{"formula": "SnZnPd2La2", "sg": "Pmc21, no. 26", "xc": "DFT-r2SCAN", "ΔE_f [eV/atom]": -0.84}
{"formula": "SnHfS3Se", "sg": "Imm2, no. 44", "xc": "PET-OMAD-S (machine-learned potential)", "ΔE_f [eV/atom]": -0.93}
{"formula": "Ga5P2As2Sb", "sg": "Cm, no. 8", "xc": "DFT-PBEsol", "ΔE_f [eV/atom]": -0.29}
{"formula": "PbAgCsF6", "sg": "P312, no. 149", "xc": "DFT-PBEsol", "ΔE_f [eV/atom]": -1.96}
{"formula": "HgBa2O3", "sg": "C2/c, no. 15", "xc": "DFT-HSE06", "ΔE_f [eV/atom]": -1.86}
{"formula": "Pt3RhV2", "sg": "Pmm2, no. 25", "xc": "DFT-r2SCAN", "ΔE_f [eV/atom]": -0.54}
{"formula": "NiMo4Ta5", "sg": "P4/mmm, no. 123", "xc": "MACE-MPA-0 (machine-learned potential)", "ΔE_f [eV/atom]": -0.18}
{"formula": "Ni9Sc2Ba", "sg": "R-3m, no. 166", "xc": "SevenNet-l3i5 (machine-learned potential)", "ΔE_f [eV/atom]": -0.23}
{"formula": "Pb4Si4Ge3C5", "sg": "Imm2", "xc": "SCAN", "remark": "doubtful: it includes the strain energy of another functional's geometry", "ΔE_f [eV/atom]": 0.60}
{"formula": "Ni5SnSe2", "sg": "I4/mmm", "xc": "DFT-HSE06", "remark": "doubtful: it includes the strain energy of another functional's geometry", "ΔE_f [eV/atom]": -0.29}
{"formula": "AsSe2", "sg": "C2/m", "xc": "rev-vdW-DF2", "ΔE_f [eV/atom]": -0.08}
{"formula": "Zn5Pd2", "sg": "P4/mbm, no. 127", "xc": "DFT-PBEsol", "ΔE_f [eV/atom]": -0.32}